DFT results

## amorphous-SiO₂/mostly crystalline HfO₂ interface with a layer of lanthanum oxide
DFT (r2SCAN) results
remark: a learned potential made the glass
Vth shift: -0.573 V

## amorphous-SiO₂/mostly crystalline HfO₂ interface with a layer of sodium oxide
DFT (r2SCAN) results
remark: a learned potential made the glass
Vth shift: -1.595 V